{"compound": "Si(001)-(2×1):H surface", "system": "band of the antisymmetric stretch of H bonded to two Si (one mode per cell) at the reacting site after the step H* + H* → H2(g) (with both atoms from the first of two neighbouring top atoms that aren't dimerised (SiH-H and SiH-H); each site atom also has an outer H), in-plane cell area of 2.4 nm²", "method": "DFT (PBEsol)", "remark": "the product may have lower forms", "harmonic vibrational frequency [cm^-1]": 1538}
{"compound": "α-quartz SiO2", "space_group": "P3221", "system": "B on Si's site next to interstitial Li, charge 0, C1 but nearly C2 symmetry, local vibrational mode: the highest of 4, mostly of atoms other than the defect's B, in a phonon gap", "method": "PBEsol at r2SCAN's lattice", "remark": "its lab check passed, but had no case like this", "harmonic frequency [cm^-1]": 1014}